DFT results

orthorhombic LaScAl$_2$O$_6$ (#44)
functional: GGA-PBEsol
V/N: 10.2 Å³/atom

Ga3AlSb4 (Amm2), -2% uniaxial strain along [010]
functional: LDA
energy difference ΔE with respect to the unstrained lattice: 3.157 meV atom⁻¹
uniaxial stress (tension positive): -1.778 GPa